Simulation summary

compound & space group & system & method & remark & result \\
\hline
β-Si₃N₄ & - & Cd_Si center, most stable geometry for each charge state & r2SCAN & not checked against measurements & transition level ε(−2/−1) measured from the VBM 0.96 eV; pressure coefficient of the (-1/-2) charge transition level with respect to the valence band edge 3 meV/GPa; pressure derivative of the (-1/-2) level depth below the conduction-band minimum 11 meV/GPa \\
short-circuited SrNbO₃(001)/wurtzite AlN(0001)/SrNbO₃(001) capacitor with SrO-terminated electrodes & - & t = 8 cation planes, SrNbO₃ (Pm-3m perovskite) strained to film, abrupt, single-domain & PBEsol on r2SCAN+rVV10 geometries & the same calculation in HSE06 missed its lab check; the electrode is strained by up to 5.7%; an electrode reconstructed; sensitive to spin & n-type Schottky barrier with polarisation pointing away from the interface 3.31 eV; n-type SBH (polarization into the interface) 0.45 eV; p-type Schottky barrier with polarisation pointing away from the interface 0.81 eV; p-type SBH (polarization into the interface) 3.66 eV \\
molecular N₂ at an interstitial site in a-InGaZnO₄ generated with a cooling rate of 270 K/ps & - & next to a void, where at charge 0 it settles as molecular N₂, one N forming a 2.53 Å bond to In and the other lacking metal bonds, Fermi level at the bottom of the conduction band, N₂ gas as the reference state & DD-PBE0 & a learned potential made the glass; not checked against measurements; without dispersion; one site in one model & formation energy of the defect in the 0 charge state 0.59 eV \\
SiH2I2 adsorbed on Si-terminated TaSi2(10-12) & - & - & detailed balance with unit sticking on optB88-vdW//rev-vdW-DF2 & the same calculation in rev-vdW-DF2 missed its lab check on binding energies; some starts fell apart, so it may be short-lived & log10 k_des (s⁻¹) at 200 °C 5.2; log10 k_des (s⁻¹) at 300 °C 7.2; log10 k_des (s⁻¹) at 400 °C 8.5 \\
SiO₂ (amorphous, 4.1 surface OH per nm²) & - & Si atom (in a molecule with no bond to the surface; bonded to 3 O and C) of intact adsorbed Si(nPr)(OMe)3, adsorbed at an areal density of 0.69/nm² & r2SCAN+rVV10 & one small patch, and a learned potential made the glass; the surface is metastable, as it has a lower form & smallest bonded Si–O distance 1.63 Å; longest Si–O bond 1.66 Å; Si–C bond length 1.84 Å; height relative to the topmost heavy atom of the surface before adsorption 0.6 Å \\
non-polar orthorhombic (Pbcn) HfO2 with uncompensated vacancies on 3.12% of the O sites & - & clamping: polar-phase (001) plane at 0% biaxial strain, orientation: lowest in energy for this phase, cell: Hf₃₂O₆₂ & PBEsol & not checked against measurements & calculated energy band gap (counting any defect levels) 1.10 eV \\
Mo & Im3̄m & indium replacing molybdenum at the pure edge (1/2)⟨111⟩ dislocation, b = 1/2⟨111⟩, line direction ⟨112⟩, slip plane (110), defect spacing of 7.7 Å along the line & PBEsol & - & In nearest-neighbour distance in bulk 2.79 Å; Lowdin charge of In, bulk -0.79 e \\
elementary step CH₃CH(CH₃)N* + O* → CH₃C(CH₃)N* + OH* on Cu(111) & - & - & RPBE//rev-vdW-DF2 & - & activation barrier with respect to the separately adsorbed reactants 0.93 eV \\
SiMe2(NMe2)2 adsorbed on bare rutile SnO2(110) & - & coverage 0.78 per nm², intact & rev-vdW-DF2//r2SCAN+rVV10 & not checked against measurements; depends on the slab's thickness; at best metastable, as a reacted form is lower in r2SCAN+rVV10 & binding energy to the surface (negative if bound) -1.85 eV \\
gas-phase dissociative ionization e⁻ + SiMeBr2 → SiMeBr⁺ + Br + 2 e⁻ & - & - & CCSD(T)//ωB97X-D3(BJ) & not checked against measurements & thermochemical onset at 0 K 11.10 eV \\
polar orthorhombic (Pca21) Hf0.5Zr0.5O2 with Y on 12.5% of the cation sites and compensating vacancies on 3.12% of the O sites & - & stress-free, one quasi-random Hf14Zr14Y4O62 cell, single domain, axis 1 the long one and 3 along the polarization as counted from fluorite & r2SCAN & not checked against measurements & C11 322 GPa; C22 378 GPa; C33 382 GPa; C23 130 GPa; C13 107 GPa; C12 137 GPa \\
CHNCH adsorbed on the (111) facet of CoSi₂ with Si as the terminating layer & - & - & rev-vdW-DF2 & this method missed its lab check & formation energy referenced to gas-phase CH₄, NH₃ and H₂ 3.39 eV \\
HfO₂ (amorphous, 6.7 surface OH per nm²) & - & C atom (bonded to 2 H, N and C; one of 3 alike) of intact adsorbed NEt3, adsorbed at an areal density of 0.84/nm² & r2SCAN on r2SCAN+rVV10 geometries & one small patch, and a learned potential made the glass & net Bader charge of the carbon atom in the ground state 0.38 e; C Bader charge (core-hole state, incl. hole charge) -0.77 e; screening electrons gained by the adsorbate with the core hole (Bader count, which overstates charge transfer) 0.11; max–min spread in initial-state C 1s chemical shifts among like atoms 0.13 eV \\
the gas-phase dissociative ionization e⁻ + AcOMe → CH3CO + OCH3⁺ (rearranged) + 2 e⁻ & - & parent molecule: methyl acetate & PBE0-D3(BJ)//ωB97X-D3(BJ) & - & thermochemical onset at 0 K 11.47 eV \\
Ge cluster model Ge(GeH₃)F₂-GeH₃ undergoing Ge-Ge oxidation by HO₂⁻ in water & - & multistep oxidation in 1 M etchant with 3 extra explicit solvent waters & ωB97M-V/SMD//B3LYP-D4 & this method missed its lab check; the change with temperature is unreliable; probably too high, as this functional overestimates saddles with a long O-O bond; ωB97M-V's barriers for Ge and SiGe are far above those from measured etch rates & Gibbs free energy barrier at 80 °C (largest rise from the reactants or any preceding minimum, including off-path minima) 87.4 kJ/mol; log₁₀(k_TST/s⁻¹) per bond (80 °C, [etchant] = 1 M) -0.1 \\
gaseous OiPr & - & name: isopropoxyl radical & ωB97M-V without VV10//ωB97X-D3(BJ) & - & dipole moment 2.15 D \\
regular O atom near the interface of amorphous Al2O3 on β-Ga2O3(-201) & - & 5.4 Å into the amorphous Al2O3 from interface 2, total charge +1, reaction: O-H → H on another O, sought towards the channel's middle & HSE06 & one path at one site in one model; the reactants have a lower arrangement; not checked against measurements & Ea,fwd 0.56 eV \\
isolated neutral Ca–Cs diatomic system & - & lowest state found, impact parameter b = 0, vs. Ecm & scalar-relativistic r2SCAN & not checked against measurements & r_min at 1 eV 2.815 Å; r_min at 3 eV 2.355 Å; r_min at 10 eV 1.922 Å; r_min at 30 eV 1.557 Å; r_min at 100 eV 1.184 Å; r_min at 300 eV 0.882 Å \\
Cu substituting for Si at the (112)[1-10] symmetric tilt grain boundary in C11b MoSi2 & - & 4.89 solute atoms per nm² & r2SCAN + Landauer transport & this method missed its lab check on pure metals' clean boundaries; may not be converged; sensitive to the cell, as the crystal has few channels & added area-specific resistance vs. the undoped boundary 4.5 fΩ m²; RA product 19.4 fΩ m²; mean electron reflection probability 71.6 %; conductance per area from the Landauer formula 0.03694 ×10¹⁵ S/m² \\
3-cation-layer free-standing (0001) slab of hexagonal wurtzite ZnO (P63mc) & - & 2 by 2 cell, the positive face taking up 2 F⁻ and the negative face the same number of H⁺ for every 36 Å² & HSE06 on r2SCAN+rVV10 geometries & not checked against measurements; sensitive to the arrangement of H; the k-mesh can miss a band edge & bulk-referenced electron affinity (positive polarization face) 5.06 eV; electron affinity of the P− face measured from the bulk EC 3.34 eV \\
reaction Al(CH3)(Cp)* → Al(Cp)* + CH3* on Al/Ni-terminated NiAl(110) & - & - & rev-vdW-DF2 & this method puts whole depositions too far uphill & surface reaction energy ΔE, each adsorbate in its own cell -0.10 eV \\
YNiAl & P-62m & r2SCAN structure & PBEsol & - & ρ₀λ product along a (constant mean free path approximation) 18.1 ×10⁻¹⁶ Ω m²; ρλ along the c axis at constant λ 7.81 ×10⁻¹⁶ Ω m²; ρλ (constant λ, from direction-averaged σ) 12.6 ×10⁻¹⁶ Ω m² \\
reaction Al(CH3CH(CH2)CH3)3I* + Cu* → Al(CH3CH(CH2)CH3)2I* + Cu(CH3CH(CH2)CH3)* on Al-terminated θ-CuAl2(001) & - & - & rev-vdW-DF2 & this method puts whole depositions too far uphill; the surface itself rearranges & surface reaction energy ΔE, each adsorbate in its own cell -0.39 eV \\
Hf₀.₅Zr₀.₅O₂ (polar orthorhombic, Pca2_1) co-doped with La on 6.25% and Ge on 3.12% of cation sites, with charge-compensating vacancies on 1.56% of the O sublattice & - & zero stress, one Zr₁₅Hf₁₄La₂GeO₆₃ special quasirandom structure (SQS) & HSE06 & not checked against measurements & lattice constant a 5.295 Å; b-axis lattice constant 5.092 Å; cell length c 5.121 Å \\
solid Cu(C9H13N2)2 (C9H13N2 has SMILES C(=C1CCC[N-]1)C1=NCCC1) & - & molecular crystal, space group C2/c, Z = 4 in the primitive cell & rev-vdW-DF2 & this method missed its lab check on differences between like compounds; this functional's sublimation energies depend on the pseudopotentials & static energy of sublimation ΔE_sub, phonons and molecular vibrations excluded 143.2 kJ/mol; molar enthalpy of sublimation at T = 298 K, taken as the electronic sublimation energy minus 2RT 138.2 kJ/mol; negative of the intermolecular lattice energy 145.2 kJ/mol; molecular relaxation energy (gas-phase minimum minus isolated molecule at its crystal geometry) -2.0 kJ/mol \\
bare monoclinic ZrO2(-111) & - & N atom (in C6H18HfN3; bonded to 2 C and Hf) of the adsorbed product of the step Hf(NMe2)4 → Hf(NMe2)3* + NMe2*, coverage 0.75 per nm² & r2SCAN ΔSCF on r2SCAN+rVV10 geometries & not checked against measurements; the product may have lower forms & N 1s binding energy minus that of N bonded to 2 C and one Hf in Hf(NMe2)4 gas -0.20 eV; initial-state component of the N 1s XPS chemical shift with respect to N bonded to 2 C and Hf in gaseous tetrakis(dimethylamido)hafnium 0.80 eV; N 1s binding-energy shift due to final-state effects, relative to nitrogen bonded to 2 C and Hf in gaseous tetrakis(dimethylamido)hafnium -1.00 eV \\
short-circuited thin-film capacitor of (001)-oriented P4mm BaTiO₃ contacted by the RuO₂ planes of two SrRuO₃(001) electrodes & - & abrupt interfaces, cubic-phase perovskite SrRuO₃ strained to match a single-domain, BaO-terminated film of 21 cation planes & TASK on r2SCAN+rVV10 geometries & not checked against measurements; sensitive to spin; a band edge is near the Fermi level in r2SCAN+rVV10, so carriers may spill into the film & out-of-plane electric field Ez inside the film (negative if antiparallel to P) -2.3 MV/cm \\
an O vacancy in amorphous In-Zn oxide (In:Zn = 1:5) & - & - & HISS & a learned potential made the glass; leaves out levels buried in the valence band; some of its traps are shallow in r2SCAN, and may ionise in a larger cell & SD over sites of the filled KS defect level, q = 0 0.48 eV \\
gas-phase ion-pair formation e⁻ + Hmmp → mmp⁺ (rearranged) + H⁻ + e⁻ & - & parent molecule: 1-methoxy-2-methyl-2-propanol, mmp: 1-methoxy-2-methyl-2-propoxyl radical & ωB97M-V//ωB97X-D3(BJ) & not checked against measurements & thermochemical onset at 0 K 9.19 eV \\
Si-doped polar orthorhombic Hf₀.₅Zr₀.₅O₂ (Pca2₁) with Si on 3.12% of cation sites & - & zero stress, one Zr₁₆Hf₁₅SiO₆₄ special quasirandom structure (SQS) & r2SCAN+rVV10 & - & mean Bader charge on Si atoms 3.27 e; mean Bader charge on Hf atoms 2.73 e; mean Bader charge on Zr atoms 2.69 e; mean Bader charge on O atoms -1.36 e \\
H⁻ production by DEA to gas-phase NiHCl with NiCl as the neutral fragment & - & - & ωB97M-V//ωB97X-D3(BJ) & not checked against measurements; an electronic state is unsure & thermochemical onset at 0 K 1.58 eV \\
the gas-phase dissociative electron attachment e⁻ + TaH5 → TaH4⁻ + H & - & - & B2GP-PLYP-D3(BJ)//ωB97X-D3(BJ) & not checked against measurements & thermochemical onset at 0 K 1.43 eV \\